paraguanajuatite (bismuth selenide), Cr_Bi by DD-RSH-CAM → Cr–Se nearest-neighbour bond length for charge 0 2.60 Å, Cr dopant offset from the lattice site at q = 0 0.31 Å, Cr–Se nearest-neighbour bond length for charge -1 2.65 Å, Cr dopant offset from the lattice site at q = -1 0.22 Å
gamma-InSe (R3m), interstitial Cr by DD-RSH-CAM → Cr–Se nearest-neighbour bond length for charge +2 2.68 Å, Cr–Se nearest-neighbour bond length for charge +1 2.76 Å